Simulation summary

Crystal; Symmetry; Functional; Density [g/cm³]; Mean distance to the nearest neighbour [Å]; Lattice constant a [Å]; Lattice constant b [Å]; Lattice constant c [Å]; Mean distance from Sb to its nearest neighbour [Å]
triclinic CoPd2GeSb7; P1, No. 1; r2SCAN; 7.895; 2.566; 5.538; 6.492; 7.472; 2.593